Calculated properties

formula  case  theory  remark  reaction energy from total electronic energies [eV]  Gibbs free energy of reaction at 200 °C and 1 bar partial pressure of each gas [eV]  Gibbs free energy of reaction at 300 °C and 1 bar partial pressure of each gas [eV]  Gibbs free energy of reaction at 400 °C and 1 bar partial pressure of each gas [eV]
reaction Cu(P(CH3)3)(acac)(g) + Al(CH3)3(g) → Cu(s) + Al(acac)(CH3)2(g) + P(CH3)3(g) + CH3(g)  acac: acetylacetonate  optB88-vdW//rev-vdW-DF2  this method missed its lab check, putting depositions too far uphill  -0.59  -1.18  -1.28  -1.39
reaction 5/2 ZrBr4(g) + Si2Cl6(g) + 5 H2(g) → ZrSi2(s) + 3/2 ZrCl4(g) + 10 HBr(g)  -  optB88-vdW//rev-vdW-DF2  this method missed its lab check, putting depositions too far uphill  8.67  6.40  5.96  5.54
reaction WCl5(g) + 5/4 CH3OH(g) → W(s) + 5/4 CO(g) + 5 HCl(g)  -  RPBE//rev-vdW-DF2  this method missed its lab check, putting depositions too far uphill  2.32  -0.71  -1.23  -1.75
the reaction Ni(iPr-amd)2(g) → Ni(s) + 2 CH3CH(CH3)NCHCH3(g) + 2 C2H2(g) + 2 HCN(g) + 3 H2(g)  iPr-amd: N,N'-diisopropylacetamidinate  r2SCAN+rVV10//rev-vdW-DF2  this method missed its lab check, putting depositions too far uphill  10.40  3.29  2.05  0.81